Simulation summary

With DFT-PBEsol, we obtain for Ti2TaFe (110) (P4/mmm) (slab thickness = 6.3 Å) a density of states within about 0.2 eV of the Fermi energy of 0.921 states/eV per atom.